First-principles data

PBEsol, from the optical spectrum run on LuRh7 [Fm-3m], wavelength: 633, thickness: 10 finished: plasma frequency of the conduction electrons = 6.72 eV
r2SCAN, from the optical spectrum run on BaSr [Pm-3m], wavelength: 633, thickness: 10 finished: plasma frequency of the conduction electrons = 2.33 eV
r2SCAN, from the optical spectrum run on SrMgPd [P4/nmm] finished: plasma frequency of the conduction electrons = 3.96 eV
r2SCAN, from the optical spectrum run on TiTeSe [P2/m] finished: plasma frequency of the conduction electrons = 1.50 eV
r2SCAN, from the optical spectrum run on CaCuGa3 [I4mm] finished: plasma frequency of the conduction electrons = 6.49 eV
r2SCAN+rVV10, from the optical spectrum run on Cs2Au3 [Immm] finished: plasma frequency of the conduction electrons = 3.74 eV
r2SCAN, from the optical spectrum run on RhPdGa [Pnma] finished: plasma frequency of the conduction electrons = 3.41 eV
r2SCAN+rVV10, from the optical spectrum run on YBCl [Cmcm] finished: plasma frequency of the conduction electrons = 4.02 eV
r2SCAN, from the optical spectrum run on rock salt yttrium monoselenide finished: plasma frequency of the conduction electrons = 6.46 eV
r2SCAN, from the optical spectrum run on BaCuGe [P63/mmc] finished: plasma frequency of the conduction electrons = 4.37 eV
r2SCAN, from the optical spectrum run on Th6C [C2/m] finished: plasma frequency of the conduction electrons = 4.35 eV
PBE, from the optical spectrum run on LuPdPb [P-62m], wavelength: 633, thickness: 10 finished: plasma frequency of the conduction electrons = 3.32 eV
r2SCAN+rVV10, from the optical spectrum run on SeIBr2 [Imm2] finished: plasma frequency of the conduction electrons = 3.64 eV
r2SCAN, from the optical spectrum run on SrIn7 [P4/mmm] finished: plasma frequency of the conduction electrons = 6.37 eV
r2SCAN, from the optical spectrum run on Mo3Si2 [P4/mbm] finished: plasma frequency of the conduction electrons = 4.54 eV
r2SCAN, from the optical spectrum run on PtAsS [P213] finished: plasma frequency of the conduction electrons = 3.15 eV
PBEsol, from the optical spectrum run on MgCuIn [P63/mmc], wavelength: 250, thickness: 10 finished: plasma frequency of the conduction electrons = 7.36 eV
PBEsol, from the optical spectrum run on NiGaGe [F-43m], wavelength: 300, thickness: 10 finished: plasma frequency of the conduction electrons = 7.21 eV
r2SCAN, from the optical spectrum run on CaMgGa [P-62m] finished: plasma frequency of the conduction electrons = 3.96 eV
r2SCAN, from the optical spectrum run on TlBi2 [P6/mmm] finished: plasma frequency of the conduction electrons = 7.69 eV
r2SCAN+rVV10, from the optical spectrum run on CaIn2Te [P4/mmm] finished: plasma frequency of the conduction electrons = 5.03 eV
r2SCAN, from the optical spectrum run on ScHf3Ni2 [Fmm2] finished: plasma frequency of the conduction electrons = 3.12 eV
r2SCAN, from the optical spectrum run on Li3Ag3H2 [R-3m] finished: plasma frequency of the conduction electrons = 6.01 eV
r2SCAN+rVV10, from the optical spectrum run on Zr2S [P63/mmc] finished: plasma frequency of the conduction electrons = 3.30 eV